Computed values

Formula	Case	Theory	Remark	Result
interstitial H at the metastable form of the coincidence interface of IrAl(110) with O-terminated α-quartz SiO2(0001)	area per solute 1.27 nm², supercell with 10:6 surface cells, rotation angle 0°, in-plane strains in SiO2 of 1.4% and -0.6%	RPBE	not checked against measurements; an idealized interface, with no sites tried inside the SiO2; the partner has distorted; the clean interface may be only metastable	minimum segregation energy over all sites, referenced to an interstitial site in bulk IrAl (negative = attractive) -2.35 eV
interstitial F at the Σ3 (111)[1-10] symmetric tilt grain boundary in IrAl with the CsCl structure	preferred interstitial site, areal solute density 1/0.62 nm⁻²	DFT-r2SCAN	not checked against measurements	segregation energy referenced to an interstitial site in bulk IrAl (negative values favor segregation) -3.06 eV